Calculated properties

crystal  system  functional  remark  E_des of the etch product [eV]
α-AlF3(01-12) at its fivefold site  reaction Al(CF3COO)3* → Al vacancy + Al(CF3COO)3(g) at a top Al atom (originally bonded to 5 F), 1.92 nm² cell  r2SCAN+rVV10  not checked against measurements; a state may be metastable  5.52
F-covered monoclinic HfO2(-111), 18.3 F atoms/nm²  reaction Hf(CF3COO)3* + F* → Hf vacancy + HfF(CF3COO)3(g) at a top Hf atom (originally bonded to 6 F; already out on the surface, 6.3 Å from its lattice site), 1.31 nm² supercell with the surface rebuilt  r2SCAN+rVV10  not checked against measurements; includes a rearrangement of the surface; the surface has many rebuilt forms, and lower ones may exist; the surface is metastable, as it has a lower form  4.15
GaF3(01-12) at its fivefold site  reaction Ga(OiPr)* + 2 F* → Ga vacancy + GaF2(OiPr)(g) at a top Ga atom (originally bonded to 5 F), 2.01 nm² surface cell  rev-vdW-DF2//r2SCAN+rVV10  not checked against measurements  4.13
amorphous ZrF4  reaction Zr(OCH3)2* + 2 F* → Zr vacancy + ZrF2(OCH3)2(g) at a top Zr atom (originally bonded to 6 F), 1.39 nm² cell  rev-vdW-DF2//r2SCAN+rVV10  not checked against measurements; one site of one small amorphous model  2.98